{"compound": "near-interface Si dangling bond (back bonds: 2 N, 1 O) in Si4O5N2 on Si(001)", "system": "1.9 Å into the amorphous Si4O5N2 from interface 1, total charge 0, reaction: Si• + H2O → Si-OH + H", "method": "RPBE", "remark": "one path at one site in one model; an end point may not be fully relaxed; more than one step, with one saddle converged; not checked against measurements", "ΔETS vs. DB⁰ + H2O(g) [eV]": 0.76}
{"compound": "Ag", "space_group": "Fm-3m", "system": "free-standing 0.73 nm thick (110) film, 5 atomic layers, 300 K, current along [001]", "method": "PBEsol on rescaled r2SCAN geometries", "remark": "not checked against measurements", "ballistic electrical conductance per unit transverse length [G₀/nm]": 7.54, "ballistic conductance per unit area [×10¹⁵ S/m²]": 0.816, "bulk-normalized ballistic conductance per area": 0.937, "electrical conductivity normalized to the bulk value for the same constant relaxation time": 0.791}
{"compound": "TeOBr2 + O⁻ channel of DEA to gaseous TeO2Br2", "method": "B2GP-PLYP-D3(BJ)//ωB97X-D3(BJ)", "remark": "not checked against measurements", "thermodynamic energy threshold E_thr at 0 K [eV]": 0.61}
{"compound": "gaseous InCl(NH2)2", "system": "name: diamidochloroindium", "method": "r2SCAN-D4//ωB97X-D3(BJ)", "remark": "not checked against measurements", "IP_vert [eV]": 8.97, "adiabatic ionization potential [eV]": 8.71, "vertical first electron affinity [eV]": 0.25, "adiabatic electron affinity Eea [eV]": 1.25, "VDE (anion) [eV]": 2.19}
{"compound": "layer of Ti adatoms on the Si-terminated C49-TiSi2(021) surface (a < c < b setting)", "system": "surface cell area 1.36 nm²", "method": "rev-vdW-DF2", "remark": "lies above a mixture of thinner and denser layers in rev-vdW-DF2", "work function Φ at 8.8 nm⁻² [eV]": 3.87, "average net Bader charge on each adsorbate at 8.8 nm^-2 [e]": 0.60}
{"compound": "interstitial H in amorphous In-Zn oxide (In:Zn = 1:3)", "system": "153-atom sample no. 2, Fermi level at the conduction band minimum, against ½H2", "method": "DD-PBE0", "remark": "a learned potential made the glass; not checked against measurements; includes a lasting rearrangement of the glass", "minimum formation energy across sites in the -1 charge state (O–H configuration with two electrons trapped nearby) [eV]": 0.19}
{"compound": "the gas-phase ion-pair formation e⁻ + WF5(OSiMe3) → WF4(OSiMe3)⁺ + F⁻ + e⁻", "method": "B2GP-PLYP-D3(BJ)//ωB97X-D3(BJ)", "remark": "not checked against measurements", "thermodynamic energy threshold E_thr at 0 K [eV]": 8.93}
{"compound": "fully oxygen-covered TiN(111), with the O adatoms extending the N sublattice and a third of them carrying H", "system": "Hf atom (bonded to 4 Br, and to O of the surface) of intact adsorbed HfBr4, 1.08 nm⁻² coverage", "method": "PBEsol ΔSCF on r2SCAN+rVV10 geometries", "remark": "its lab check passed, but had no case like this; an idealized termination; its calibration, in a metal, may not carry over; less sure for a transition metal in a compound", "Hf 4f7/2 XPS peak position on a Fermi-referenced binding-energy scale calibrated with one measured line [eV]": 16.47}
{"compound": "4H-SiC(0001) with each outermost Si atom capped by a single OH", "system": "reaction O-H* + Ru(tmm)(CO)3 → O-Ru(CO)3(tmm·H)* (Ru(tmm)(CO)3 = tricarbonyl(trimethylenemethane)ruthenium), 0.98 nm² supercell", "method": "r2SCAN+rVV10", "remark": "this method missed its lab check on barriers; on the hexagonally stacked one of this polytype's two terraces", "activation energy from the adsorbed state [eV]": 1.95, "transition-state energy referenced to the reactants at infinite separation [eV]": 1.46}
{"compound": "atomic H adsorbed on Ge(111), with one H on each top Ge atom", "system": "adsorbate density 0.80 nm^-2", "method": "r2SCAN+rVV10", "remark": "at best metastable, as a reacted form is lower in r2SCAN+rVV10; a bond of the surface opens", "adsorption-induced deformation energy of the surface [eV]": 1.68, "interaction energy of adsorbate and substrate frozen in their adsorbed geometries [eV]": -2.52, "change in nonlocal dispersion energy on adsorption [eV]": -0.02, "zero-point vibrational energy difference upon adsorption [eV]": 0.20, "ω_max of the adsorbate (harmonic) [cm^-1]": 1972}
{"compound": "In-Ga-Zn oxide (amorphous, 5:1:6 metal atomic ratio)", "system": "In atom (neighbours O at 2.09, 2.19, 2.26 and 2.30 Å; nearest metal Zn at 2.90 Å; 1.79 Å from the defect) with the most spin in its sphere at an O vacancy holding one H (charge 0; as H on metal; the missing O was bonded to 2 In and 2 Zn; nearest metals In at 1.8 Å, In at 2.0 Å, In at 2.5 Å, Zn at 2.5 Å and Zn at 2.8 Å)", "method": "DFT (r2SCAN)", "remark": "not checked against measurements; a learned potential made the glass; it may ionize in a larger cell; this method's Ga and In couplings were 30 to 70% too small in two measured radicals; the isotropic part lacks core polarization; this form is never the stable one in HSE06", "isotropic ¹¹⁵In HFCC [MHz]": 2668, "¹¹⁵In HFCC (smallest-magnitude principal component) [MHz]": 2603, "¹¹⁵In HFCC (intermediate-magnitude principal component) [MHz]": 2610, "largest-magnitude principal value of the ¹¹⁵In hyperfine tensor [MHz]": 2790}
{"compound": "0.5 ML O(3-fold hollow)/Mo(110)-(2×1)", "system": "C atom (bonded to 2 C, and to 3 Mo of the surface; one of 2 alike) of intact adsorbed 3-hexyne, 0.89 nm⁻² coverage", "method": "RPBE ΔSCF on r2SCAN+rVV10 geometries", "remark": "its lab check passed, but had no case like this; a bond of the surface opens", "C 1s XPS peak position on a Fermi-referenced binding-energy scale calibrated with one measured line [eV]": 283.66}